amorphous SiO2 with 4.1 OH per nm², reaction O-H* + Hf(NMe2)4 → O-Hf(NMe2)3* + HNMe2 (Hf(NMe2)4 = tetrakis(dimethylamido)hafnium) at a full inhibitor layer of bis(dimethylamino)dimethylsilane (bound by SiMe2(NMe2)2 + H* → SiC4H12N* + C2H7N; 2.1 per nm²), less one molecule per cell,, 1.45 nm² cell; optB88-vdW//r2SCAN+rVV10 (remark: not checked against measurements; from a constrained structure, not a true saddle; one patch of a glass that a learned potential made; the reference layer relaxed to a lower form; the slab has a lower form); apparent activation energy relative to the separated reactants -0.90 eV; activation energy from the adsorbed state 0.22 eV